DFT results

TiSn2O6 [P42/mnm, #136]
functional: r²SCAN
mean Ti Bader volume: 6.9 Å^3
mean Sn Bader volume: 9.8 Å^3
mean O Bader volume: 12.9 Å^3

CdMn2TiO6 [R3, #146]
functional: r2SCAN+U
mean Cd Bader volume: 13.8 Å^3
mean Mn Bader volume: 8.2 Å^3
mean Ti Bader volume: 7.0 Å^3
mean O Bader volume: 12.1 Å^3